Computed values

- Hg4TeS3 (Pmn21): r2SCAN+SOC (remark: The undoped crystal's own electrons and holes change the coefficient by 10 μV/K or more up to 10¹⁹ per cm³ at 300 K, up to 10²⁰ at 600 K and up to 10²⁰ at 900 K, and the second set's often at heavier doping and lower temperature too. Those values, of which some even have their sign reversed, hang on the gap, and on giving electrons and holes the same relaxation time. r2SCAN usually makes a gap too narrow) Seebeck coefficient α at 300 K without doping -76 uV/K, Seebeck coefficient α at 600 K without doping -70 uV/K, Seebeck coefficient α at 900 K without doping -67 uV/K
- Sc₂Mo₃Si₄ (Pnma, No. 62): r2SCAN+SOC (remark: The undoped crystal's own electrons and holes change the coefficient by 10 μV/K or more up to 10²¹ per cm³ at 300 K, up to 10²¹ at 600 K and up to 10²¹ at 900 K, and the second set's often at heavier doping and lower temperature too. Those values, of which some even have their sign reversed, hang on the overlap, and on giving electrons and holes the same relaxation time. HSE06 gives these bands no gap) intrinsic c-axis thermopower at 300 K 18 uV/K, intrinsic c-axis thermopower at 600 K -29 uV/K, intrinsic c-axis thermopower at 900 K -61 uV/K
- BaSr₂Bi₂ (P3̄m1, No. 164): HSE06+SOC Seebeck coefficient α at 600 K without doping -494 uV/K, Seebeck coefficient α at 900 K without doping -376 uV/K
- MgGeSe₂ (P3̄m1, No. 164): HSE06+SOC intrinsic a-axis thermopower at 900 K -350 uV/K, intrinsic c-axis thermopower at 900 K -319 uV/K
- In₄Se₃ (Pnnm, No. 58): HSE06+SOC Seebeck coefficient α at 300 K without doping -241 uV/K, Seebeck coefficient α at 600 K without doping -163 uV/K, Seebeck coefficient α at 900 K without doping -188 uV/K
- fcc ScH₃: HSE06+SOC Seebeck coefficient α at 300 K without doping -8 uV/K, Seebeck coefficient α at 600 K without doping -13 uV/K, Seebeck coefficient α at 900 K without doping -17 uV/K
- BaSrMgP2 (Cmc21): HSE06+SOC Seebeck coefficient α at 900 K without doping -409 uV/K
- LiBaP (P6₃/mmc, No. 194): HSE06+SOC Seebeck coefficient α at 900 K without doping -230 uV/K
- Ca₄Te₂SeS (P2/m, No. 10): r2SCAN+SOC Seebeck coefficient α at 900 K without doping -271 uV/K
- Mg₂Si (Fm3̄m, No. 225): HSE06+SOC Seebeck coefficient α at 300 K without doping -132 uV/K, Seebeck coefficient α at 600 K without doping -41 uV/K, Seebeck coefficient α at 900 K without doping -29 uV/K
- PtSe (P4₂/mmc, No. 131): HSE06+SOC intrinsic a-axis thermopower at 600 K -191 uV/K, intrinsic a-axis thermopower at 900 K -136 uV/K, intrinsic c-axis thermopower at 600 K 377 uV/K, intrinsic c-axis thermopower at 900 K 180 uV/K
- AgZn₂AlTe₄ (I4̄2m, No. 121): r2SCAN+SOC intrinsic a-axis thermopower at 900 K -487 uV/K, intrinsic c-axis thermopower at 900 K -448 uV/K